First-principles data

[harmonic transition-state theory on r2SCAN+rVV10//rev-vdW-DF2] splitting of CH₃CCHCCH₂* into CH₂CCHC* + CH₃* on the mixed cobalt/silicon-terminated CoSi₂(110) surface (remark: the same calculation in rev-vdW-DF2 missed its lab check on barriers): log10 k_fwd (s⁻¹) at 200 °C = -5.3, log10 k_fwd (s⁻¹) at 300 °C = -2.0, log10 k_fwd (s⁻¹) at 400 °C = 0.3, log10 of the site-normalized backward rate constant in s⁻¹ at unit coverages, 300 °C = 4.5
[DD-r2SCAN + one-dimensional multiphonon theory with HSE06 coupling] HfZrO₄ (Pc, monoclinic), Nᵢ, net spin moment: 0 μB for charge +3, 1 μB for charge +2, metastable defect configuration for charge +2 (remark: the carrier changes its orbital on the way; one vibration describes it poorly; from an extrapolated curve; near or past the s-wave limit, so it only shows fast capture; such values missed their lab check badly, and real capture can be far faster): σ_n(T = 300 K) for direct multiphonon capture of an electron at a defect of charge +3 = 2.4e-12 cm²
[ωB97M-V//ωB97X-D3(BJ)] gas-phase protolysis WH2Cp2 + PH3 → WH2(PH2)Cp + CpH: Eckart tunneling correction factor for the highest transition state at 100 °C = 1, Eckart tunneling correction factor for the highest transition state at 200 °C = 1, Eckart tunneling correction factor for the highest transition state at 300 °C = 1, Eckart tunneling correction factor for the highest transition state at 400 °C = 1
[r2SCAN meta-GGA] RhAl (Pm-3m, cubic), under uniaxial tension along [111], all other stress components relaxed (remark: past the first instability in r2SCAN): energy relative to the unstrained structure at 17.5% tensile strain = 210.7 meV/atom, energy relative to the unstrained structure at 20% tensile strain = 253.7 meV/atom, energy relative to the unstrained structure at 22.5% tensile strain = 296.7 meV/atom, energy relative to the unstrained structure at 25% tensile strain = 339.4 meV/atom, energy relative to the unstrained structure at 27.5% tensile strain = 381.4 meV/atom, energy relative to the unstrained structure at 30% tensile strain = 422.3 meV/atom
[transition-state theory on rev-vdW-DF2//r2SCAN+rVV10] otherwise Cl-terminated Si(001)-(2×1), reaction F* + H* → HF(g) (recombinative desorption) at the two atoms of one dimer (Si-F and Ge-H), lateral cell size 2.36 nm² (remark: r2SCAN+rVV10 missed its lab check on barriers; the products lie above the transition state): log_10 of the elementary rate constant k in s⁻¹ for passage over the barrier at T = 400 °C = -3.1, log_10 of the elementary rate constant k in s⁻¹ for passage over the barrier at T = 600 °C = 0.6, log_10 of the elementary rate constant k in s⁻¹ for passage over the barrier at T = 800 °C = 3.0, log_10 of the elementary rate constant k in s⁻¹ for passage over the barrier at T = 1000 °C = 4.6
[harmonic transition-state theory on r2SCAN+rVV10//rev-vdW-DF2] the reaction Al(N(CH3)2)Cl* → AlCl* + N(CH3)2* on Al-terminated Ni2Al3(10-11) (remark: the same calculation in rev-vdW-DF2 missed its lab check on barriers): log10 k_fwd (s⁻¹) at 200 °C = 3.6, log10 k_fwd (s⁻¹) at 300 °C = 5.3, log10 k_fwd (s⁻¹) at 400 °C = 6.4, log10 of the site-normalized backward rate constant in s⁻¹ at unit coverages, 300 °C = 4.1
[transition-state theory on r2SCAN+rVV10 with PBEsol's prefactor] a single Sn adatom at an A step (with a square microfacet) of Ru(0001) (remark: this method missed its lab check on barriers; the slab's magnetism may be an artefact; only a scale, as the barrier is under 3 kT): single-path rate of terrace migration by hopping at 400 °C = 1.3e+11 s⁻¹
[RPBE//rev-vdW-DF2] CCHCHCHCCHCHC* fragmentation step giving CHCHCCHCHC* + CHC* on an Pt(111) slab (remark: not checked against measurements): ΔE_rxn (species adsorbed separately) = 0.55 eV
[ωB97M-V//ωB97X-D3(BJ)] the product complex of the gas-phase ligand exchange Zr(N(CH3)2)4 + Al(CH3)3 → Zr(N(CH3)2)3(CH3) + Al(N(CH3)2)(CH3)2, singlet (remark: not checked against measurements): ΔH(298 K) relative to separated reactants = -157.1 kJ/mol
[HSE06 hybrid DFT] m-ZrO₂, Ta_Zr-Ga_Zr pair, charge +1, spin 1/2, about C1 symmetry, nucleus: O with 3 Zr at 2.04 to 2.19 Å, 2.74 Å from the atom with the most spin (remark: a lower, rearranged state exists): smallest-magnitude principal value of the ¹⁷O hyperfine tensor = -1.33 MHz, ¹⁷O A-tensor eigenvalue of intermediate magnitude = -1.72 MHz, ¹⁷O principal hyperfine coupling constant (largest in magnitude) = -26.6 MHz, core spin-polarisation contribution to A_iso(¹⁷O) = 6.98 MHz
[HSE06 hybrid DFT] interstitial O near the a-HfO₂/a-InGaZnO₄ interface, 3.8 Å into amorphous HfO₂ from interface 1, bonded to 3 Hf at charge +2 and to 1 Ga + 2 Hf + 1 In at charge -2 (remark: one site in one model; the defect moves or rebonds away from this site; its depth differs with its charge; this method missed its lab check; includes rebonding): mass-weighted structural difference between the equilibrium geometries in charge states 0 and -2 = 32.0 amu^½ Å
[rev-vdW-DF2] H-terminated Si(100)-(2×1) (one H per dimer atom), band of the C-N stretch of N bonded to C and Mo (mixed with the rock of CH3 bonded to C; skeletal bend at C bonded to three C and N; the 2nd highest in wavenumber of 3 such; one mode per cell) at the reacting site after the step Si-H* + Mo(NtBu)2(NMe2)2 → Si-Mo(NtBu)2(NMe2)* + HNMe2, A_cell = 1.2 nm² (remark: not checked against measurements; the product may have lower forms): surface-normal component of the infrared intensity per cell = 0.0 km/mol
[r2SCAN meta-GGA] β-Ga2O3 (C2/m), Be on Ga's site next to Mg on Ga's site, in its lowest form at each charge (remark: the supercell may bias an open shell's anisotropy; not checked against measurements): ∂E^f/∂ε_biax, (001) plane, tensile ε > 0, q = -1, E_F = VBM = 4 meV/%, dE^f/dε under [100] uniaxial tension, charge state -1, E_F = E_V = -27 meV/%
[HSE06 on r2SCAN geometries] amorphous phase of In-Ga-Zn-O with 1:1:2 cation stoichiometry, Ga atom (neighbours O at 1.82, 1.85 and 1.86 Å; nearest metal Ga at 3.04 Å; 1.89 Å from the defect) with the most spin in its sphere at an O vacancy with one H 2.2 Å away (charge 0; as H on metal; the missing O was bonded to 2 Ga and 1 Zn; the metals nearest to the vacant site are Ga at 1.9 Å, Zn at 2.5 Å, Ga at 2.7 Å, Zn at 3.1 Å and Zn at 3.2 Å) (remark: not checked against measurements; a learned potential made the glass; this method's Ga and In couplings were 30 to 70% too small in two measured radicals; the isotropic part lacks core polarization; this form is never the stable one in HSE06): Fermi contact term of the ⁶⁹Ga nucleus = 2113 MHz, principal hyperfine parameter A_ii(⁶⁹Ga), smallest by absolute value = 2036 MHz, ⁶⁹Ga hyperfine principal value (intermediate in magnitude) = 2038 MHz, ⁶⁹Ga hyperfine principal value (largest in magnitude) = 2266 MHz
[B3LYP-D4/C-PCM] the second transition state in the aqueous cleavage of the Sn-O bond of Sn(OH)3-OSn(OH)2CH3 (a cluster model of a tin-oxo resist) by HF with H3O⁺, 3 further explicit waters, etchant at 1 mol/L, its parts already together, a path on which the metal first binds the new group; at this point: Sn-O breaks: internuclear distance of the scissile Sn–O bond to the leaving group = 3.167 Å, magnitude of the imaginary frequency ν‡ = 101 cm-1
[r2SCAN meta-GGA] amorphous phase of In-Ga-Zn-O with 2:1:2 cation stoichiometry, O atom (bonded to 1 In, 1 Ga and 1 Zn; 2.76 Å from the defect) at an O vacancy (charge +2; the missing O was bonded to 1 In, 1 Ga and 1 Zn; nearest metals Ga at 1.9 Å, Zn at 2.0 Å, In at 2.6 Å, Ga at 3.3 Å and Ga at 3.3 Å) (remark: not checked against measurements; a learned potential made the glass; includes a lasting rearrangement of the glass; without the cell's charged background, about 0.2 eV higher per unit of positive charge; with the core hole its sign may differ): O 1s XPS binding energy shift (initial-state approximation) referenced to the mean of all O sites in the defect-free film = 0.31 eV, O 1s binding energy shift without final-state effects, relative to the same atom in the absence of the defect = 0.11 eV